| Formula | Space group | Functional | Remark | Effective mass of electrons [m_0] |
|---|---|---|---|---|
| Mg3Sn2PbS3Se3 | Cm | DFT (PBE) | doubtful | 0.29 |
| ScInAl₂O₆ | Cm, No. 8 | mBJ | - | 0.51 |